When wurtzite GaN containing 12.5 at.% boron relative to total cations (cell relaxed to zero stress, single Ga42B6N48 SQS, lowest-energy polarization inversion path found with no imposed uniformity, 48 f.u.) is calculated with HSE06 on r²SCAN+rVV10 geometries, the calculated band gap (at the transition state) is 3.49 eV.
When the gas-phase ligand exchange SnCl4 + Zn(C2H5)2 → Sn(C2H5)Cl3 + Zn(C2H5)Cl is calculated with ωB97M-V//ωB97X-D3(BJ), the Eckart tunneling factor at the highest transition state (100 °C) is 1, the Eckart tunneling factor at the highest transition state (200 °C) is 1, the Eckart tunneling factor at the highest transition state (300 °C) is 1 and the Eckart tunneling factor at the highest transition state (400 °C) is 1.
When a primary Si recoil in elemental silicon (Si) [Fd-3m] (single 24.8 eV recoil along [-1 0.03 0.54] in a 144-atom cell at 0 K, 4-fold Si coordination, launched 40° from the vector to a bonded neighbour, initial line of flight passing 1.1 Å from the Si atom 3.7 Å ahead) is calculated with r²SCAN molecular dynamics, the kinetic energy of the struck atom (at 36.75 fs) is 0.71 eV, the kinetic energy of the struck atom (at 55.16 fs) is 0.15 eV and the kinetic energy of the struck atom (at 83.64 fs) is 0.04 eV.
When one Mn atom on a free-standing graphene monolayer with a divacancy and 4 substitutional O at its rim (TS for passing through the sheet) is calculated with r²SCAN+rVV10, the deformation energy of the sheet is 5.19 eV.
We ran HISS on interstitial N in beta-Si3N4 [P63/m] (net spin 0 μB at charge +1 and 1 μB at charge 0) (remark: such values missed their lab check) and found that its emission width at 0 K (electron capture at charge +1) is 0.80 eV.
We ran harmonic transition-state theory on RPBE//rev-vdW-DF2 on the reaction SiBr* → Br* + Si* on Si-terminated TiSi(210) (axes b < c < a) and found that its log10 of the forward rate constant in s⁻¹ (200 °C) is 11.5, its log10 of the forward rate constant in s⁻¹ (300 °C) is 11.7, its log10 of the forward rate constant in s⁻¹ (400 °C) is 11.8 and its log10 of the backward rate constant in s⁻¹ (300 °C, per site at unit coverages) is 8.8.
We ran scalar-relativistic PBE0 on an isolated neutral Ge–Re atom pair (vs. Ecm, classical scattering on the repulsive part of V(r), lowest state found) (remark: not checked against measurements) and found that its momentum-transfer cross section (at 100 eV) is 4.62 Å², its momentum-transfer cross section (at 300 eV) is 2.95 Å², its momentum-transfer cross section (at 1000 eV) is 1.67 Å² and its momentum-transfer cross section (at 3000 eV) is 0.945 Å².
When HfRuSi [P-62m] (r2SCAN structure) is calculated with r²SCAN + spin-orbit coupling + Boltzmann transport with a constant mean free path (remark: the same calculation in r2SCAN missed its lab check; so anisotropic that a polycrystal's value can lie far from the mean), the ordinary weak-field Hall coefficient at 295 K (negative if electron-like) (field along a) is -3.25 ×10⁻¹⁰ m³/C, the ordinary weak-field Hall coefficient at 295 K (negative if electron-like) (field along c) is -7.60 ×10⁻¹⁰ m³/C and the ordinary weak-field Hall coefficient at 295 K (negative if electron-like) (averaged over directions) is -4.70 ×10⁻¹⁰ m³/C.
We ran harmonic transition-state theory on optB88-vdW//rev-vdW-DF2 on the reaction SiHCl* → SiCl* + H* on Ni/Si-terminated NiSi(111) (remark: the same calculation in rev-vdW-DF2 missed its lab check on barriers; the saddle is mainly another motion than the bond's breaking) and found that its log10 of the forward rate constant in s⁻¹ (200 °C) is 9.2, its log10 of the forward rate constant in s⁻¹ (300 °C) is 9.8, its log10 of the forward rate constant in s⁻¹ (400 °C) is 10.2 and its log10 of the backward rate constant in s⁻¹ (300 °C, per site at unit coverages) is 3.5.
When an oxygen–tin defect pair (O(i)–Sn(Ga)) in indium gallium zinc oxide (InGaZnO4) [P2/m] (Ga and Zn ordered in rows, charge -1, Cs symmetry, local vibrational mode: the 2nd highest of 2 found about its light atoms, mainly a stretch of Sn-O) is calculated with DFT (r2SCAN) (remark: its lab check passed, but had no case like this; further local modes may be missing), the harmonic wavenumber is 741 cm-1 and the harmonic wavenumber (¹⁸O in place of ¹⁶O at the defect's O) is 724 cm-1.
When NbCl5 adsorbed on the clean Ir(111) surface (molecularly adsorbed at 0.98 per nm²) is calculated with vdW-DF2 (remark: the same calculation in r2SCAN+rVV10 missed its lab check), the adsorption energy (negative if bound) is -1.40 eV.
When a shorted capacitor of polar (Pca21) Hf0.5Zr0.5O2 (001) between Ti-ended TiN(111) electrodes (8 cation planes thick, ordered alloy, rock-salt TiN strained to fit the film, abrupt single-domain model, polarization counted from cubic fluorite, with 1/2 O added for each outermost cation at its top interface, polarized away from the top interface) is calculated with r²SCAN+rVV10 (remark: not checked against measurements; the film became distorted at an interface; the reference film became distorted at an interface; includes any change in the interface's reconstruction), the energy change from the stoichiometric interface (relative to O2 at 0 K, uncorrected) is -5.72 eV per O added.
When interstitial C near SiO2 on the (0001) and (000-1) faces of 4H-SiC (0.9 Å into the amorphous SiO2 from interface 1, the Si face, (0001), of 4H-SiC against SiO2, bonded to 1 C + 1 O + 1 Si at charge +2, bonded to 1 C + 2 Si at charge -2) is calculated with hybrid DFT (HSE06) (remark: one site in one model), the net spin moment (charge state +1) is 1 μB, the length of the C atom's shortest bond, to C (charge state +1) is 1.32 Å, the intrinsic atomic orbital (IAO) charge of the C atom (charge state +1) is -0.28 e and the largest Hirshfeld spin of one atom, on C (charge state +1) is 0.64 μB.
We ran rev-vdW-DF2//r²SCAN+rVV10 on SiHMe3 adsorbed on dried amorphous SiO2, with strained, exposed Si and 1.4 free OH per nm² (coverage 0.69 per nm², reacted: split into SiC3H9 (on O) and H (on Si), 1 Si-H bond opened) (remark: the same calculation in r2SCAN+rVV10 missed its lab check; one small patch, and a learned potential made the glass; the surface is metastable, as it has a lower form; other products may be lower) and found that its reactive adsorption energy from the gas (negative if exothermic) is -2.80 eV.
We ran HSE06 on r²SCAN geometries on c-Ge (Fd-3m) containing 1.4×10²¹ Bi atoms per cm³ on lattice sites (3.12 at.%) (non-SOC calculation, ordered array of neutral impurities, host at its undoped r2SCAN lattice constants, conduction band edge defined at L) (remark: not checked against measurements) and found that its shift on doping of the lowest level into which the conduction band edge splits is -0.329 eV, its spectral weight of the lowest level into which the conduction band edge splits is 23 %, its shift on doping of the second-lowest level into which the conduction band edge splits is -0.054 eV and its spectral weight of the second-lowest level into which the conduction band edge splits is 73 %.
We ran ωB97M-V/SMD//B3LYP-D4 with 12 explicit outer waters on [Sr(NH3)(OH)(H2O)5]⁺(aq) (pentagonal dipyramidal, spin singlet) and found that its total intrinsic atomic orbital charge on the outer waters is 0.17 e.
When the reaction O-Zr(C5H5)(NMe2)2* + H2O → O-Zr(C5H5)(NMe2)(OH)* + HNMe2 (co-reactant's ligand exchange; following O-H* + ZrCp(NMe2)3 → O-Zr(C5H5)(NMe2)2* + HNMe2; the grafted Zr is bonded to two O of the surface) on hydroxylated monoclinic-phase ZrO2 (-111), bridging OH site density 4.5 per nm² (1.33 nm² supercell) is calculated with RPBE//r²SCAN+rVV10 (remark: not checked against measurements), the adsorption energy before reaction (negative if bound) is -0.46 eV, the reaction energy (from the separated reactants to the separated products) is -1.66 eV and the reaction energy (from the separated reactants to the adsorbed products, before desorption) is 0.14 eV.
When an isolated neutral Cr–La atom pair (in the lowest electronic state located) is calculated with scalar-relativistic r²SCAN, the energy of the next electron configuration found above the lowest (0.4 Å apart) is 0.96 eV, the energy of the next electron configuration found above the lowest (0.5 Å apart) is 0.75 eV, the energy of the next electron configuration found above the lowest (0.6 Å apart) is 0.38 eV, the energy of the next electron configuration found above the lowest (1.2 Å apart) is 0.65 eV, the energy of the next electron configuration found above the lowest (1.5 Å apart) is 0.71 eV and the energy of the next electron configuration found above the lowest (1.8 Å apart) is 0.66 eV.
We ran LAK on r²SCAN geometries on an O atom (bonded to 2 Ga and 1 Zn at 1.83 to 2.07 Å) in amorphous gallium zinc oxide with an atomic Ga:Zn ratio of 2:1 (quenched structure 1, no defects) (remark: such values missed their lab check; a learned potential made the glass) and found that its quadrupole coupling C_Q of ¹⁷O is 4.02 MHz.
When the aqueous cleavage of the B-O bond of B(OH)2-OSi(OH)3 (a cluster model of borosilicate glass) by HO2⁻ (keeping its O-O bond) (explicit solvation by 3 further H2O, 1 mol dm⁻³ etchant, by an associative mechanism) is calculated with ωB97M-V/C-PCM//B3LYP-D4 (remark: this method missed its lab check), the Gibbs energy of the reactant complex relative to the separated reactants (25 °C) is -22.4 kJ/mol, the Gibbs energy of the first transition state relative to the separated reactants (B-O forms, 25 °C) is -2.9 kJ/mol, the Gibbs energy of the intermediate relative to the separated reactants (adduct, 25 °C) is -43.3 kJ/mol, the Gibbs energy of the second transition state relative to the separated reactants (B-O breaks, 25 °C) is 5.0 kJ/mol and the Gibbs energy of the product complex relative to the separated reactants (25 °C) is -10.5 kJ/mol.
When CrB-type tantalum monoboride ((001) surface orientation, [100] transport direction, no grain boundaries, purely diffuse surface scattering) is calculated with r²SCAN + a Boltzmann size-effect model (remark: not checked against measurements; its bulk resistivity comes from a calculation that missed its lab check), the thin-film resistivity at 295 K (5 nm thick) is 34.6 μΩ cm, the thin-film resistivity at 295 K (10 nm thick) is 24.0 μΩ cm and the thin-film resistivity at 295 K (20 nm thick) is 17.9 μΩ cm.
When the gas-phase electron-impact dissociative ionization e + NiI(NH2) → NiI⁺ + NH2 + 2e is calculated with ωB97M-V//ωB97X-D3(BJ) (remark: not checked against measurements; a ground state's spin is unsure), the thermochemical threshold energy at 0 K is 11.38 eV.
We ran r²SCAN+rVV10 on GaN (wurtzite), Li content 4.17% and Nb content 4.17% of cation sites (stress-free, Ga44Li2Nb2N48 SQS supercell, one configuration) (remark: not checked against measurements) and found that its static permittivity perpendicular to c (at fixed strain) is 10.19 and its static permittivity along c (at fixed strain) is 11.63.
When one HCl molecule in hydrogenated amorphous silicon, with 10% H (modelled as H12Si108) (at one cell's lowest site, centred 2.52 Å from the nearest atom of the undisturbed glass, closest contact Cl to H 2.56 Å) is calculated with r²SCAN on r²SCAN+rVV10 geometries (remark: not checked against measurements; a learned potential made the glass; for the intact gas, which may also react with the glass), the solution energy (from the free gas, negative if bound) is -0.11 eV.
We ran DFT-PBEsol on Hf0.5Zr0.5O2 in the polar orthorhombic Pca2_1 phase (single-domain (011) epitaxial film at -1% in-plane biaxial strain, single Hf16Zr16O64 SQS, 1 ∥ long axis, 3 ∥ polarization defined relative to the fluorite phase) (remark: not checked against measurements) and found that its piezoelectric constant e33 is -1.44 C/m², its piezoelectric constant e31 is -1.20 C/m², its piezoelectric constant e32 is -1.47 C/m², its piezoelectric constant e15 is -0.14 C/m² and its piezoelectric constant e24 is 0.80 C/m².
When Mo(CO)6 adsorbed on a full inhibitor layer of isopropanol (bound by iPrOH + OH* → C3H7O* + H2O; 3.6 per nm²) on amorphous Al2O3 with 7.2×10¹⁴ OH/cm² (surface cell area 1.11 nm²) is calculated with r²SCAN+rVV10 (remark: one patch of a glass that a learned potential made; the slab has a lower form), the shortest distance from the molecule's O to the surface's Al is 3.13 Å, the height of the precursor's Mo above the undisturbed layer's top heavy atom is 2.3 Å and the net Bader charge of the adsorbed molecule is -0.03 e.
When a surface Al atom (bonded to 6 Ni and 3 Al, and to F of the adsorbate; 0.2 Å above the adsorbate-free surface's top heavy atom) beside reacted ClF3 (split into Cl (on Al and Ni) and 3 × F (on Al)) on clean (110) surface of NiAl (coverage 1.08 × 10¹⁴ cm⁻²) is calculated with r²SCAN on r²SCAN+rVV10 geometries (remark: other products may be lower), the Bader charge of Al (ground state) is 1.94 e and the Bader charge of Al (with the core hole, counting its charge) is 0.78 e.
When C on O's site next to Y on Hf's site in monoclinic HfO2 [P21/c] (charge 0, at a 3-fold site of O, C1 symmetry, local vibrational mode: the only one) is calculated with DFT (r2SCAN), the share of the mode's kinetic energy (on the defect's C) is 0.72 and the share of the mode's kinetic energy (on an O 1.48 Å from the defect's C) is 0.21.
When interstitial Ta in β-Ga2O3 [C2/m] is calculated with DFT (r2SCAN), the Bader charge of the Ta atom (defect charge +5) is 3.09 e and the Bader charge of the Ta atom (defect charge +3) is 2.54 e.
We ran r²SCAN with semicore states on an O atom (bonded to 1 Ga and 3 Zn at 1.86 to 2.10 Å) in amorphous gallium zinc oxide with an atomic Ga:Zn ratio of 1:5 (quenched structure 2, no defects) (remark: such values missed their lab check; a learned potential made the glass) and found that its quadrupole coupling C_Q of ¹⁷O is -3.90 MHz.
When a Si dangling bond (backed by three Si, a centre of the Pb family) near the interface of Si4O5N2 on Si(001) (0.9 Å into the Si from interface 1, total charge 0, reaction: Si-H + HF → Si-F + H2) is calculated with HISS (remark: one path at one site in one model; the reactants have a lower arrangement; not checked against measurements), the forward barrier is 1.52 eV and the reaction energy (final less initial state) is -0.60 eV.
When the breaking of the Ge–F bond of [GeF4-F]⁻(aq) by a water molecule with the aid of HF (explicit solvation by 3 further H2O, 1 mol dm⁻³ etchant, by an associative mechanism) is calculated with ωB97M-V/C-PCM//B3LYP-D4 (remark: this method missed its lab check; the change with temperature is unreliable), the log10 of the Eyring rate per bond in s⁻¹ (80 °C, 1 mol/L of etchant) is 3.8.